{"compound": "akimotoite (MgSiO3)", "space_group": "R-3", "system": "Cr substituting for Si, 1 in 8", "method": "PBEsol+SOC", "total spin magnetic moment of the cell [μ_B]": 1.999, "largest local magnetic moment (spin contribution) [μ_B]": 1.918}
{"compound": "orthorhombic Mg1 O3 V1", "space_group": "Cmcm", "system": "Se on the O site (2-fold site), 1 out of 18", "method": "optB88-vdW+U", "total spin magnetic moment of the cell [μ_B]": 6, "largest local magnetic moment (spin contribution) [μ_B]": 1.107}